Calculated properties

Q: What does r2SCAN with HSE06 band edges give for a Mg-on-Al substitution in 2H-aluminum nitride (in the growth environment that most promotes this defect) (remark: further charges may be stable)?
A: The formation energy at the VBM for charge state 0 is 2.25 eV and the formation energy at the VBM for charge state -1 is 3.25 eV.